formula, symmetry, theory, remark, volume [Å³/atom]
Ag5Y, "C2/m, monoclinic", GGA-PBEsol, doubtful: it relaxed to a cell whose proportions differ from the given one's by over 8%, 18.5